First-principles data

[DFT (r2SCAN)] CaAgZn(2 0 1) surface (#62): E_surf = 0.8 J/m^2
[DFT (r2SCAN)] RbLiZn3O4(4 0 -3) surface (#8) (remark: may be polar): E_surf = 0.6 J/m^2
[DFT (r2SCAN)] scheelite strontium tungsten oxide(1 1 2) surface (#88): E_surf = 0.6 J/m^2
[r2SCAN+rVV10] BiGaTe (Pnma), (001) surface: E_surf = 0.4 J/m^2
[r2SCAN+rVV10] MgHg2ZnTe4 (I-4), (102) surface: E_surf = 0.3 J/m^2
[r2SCAN+rVV10] AgZnGaTe3(1 1 2) surface (#8): E_surf = 0.4 J/m^2
[DFT (r2SCAN)] bismuth oxyselenide (Bi2O2Se) (#139), (1 0 3)-oriented surface: E_surf = 0.5 J/m^2
[DFT (r2SCAN)] strontium diazide (Sr(N3)2) (#70), (0 0 1)-oriented surface: E_surf = 0.4 J/m^2
[DFT (r2SCAN)] Ba2BiNbO6(10-11) surface (#148): E_surf = 0.6 J/m^2
[DFT (r2SCAN)] CuCdAlS3(0 1 1) surface (#20): E_surf = 0.6 J/m^2
[DFT (r2SCAN)] OsGa(1 1 1) surface (#221): E_surf = 1.7 J/m^2
[DFT (r2SCAN)] Ti3InB(1 1 1) surface (#221): E_surf = 2.4 J/m^2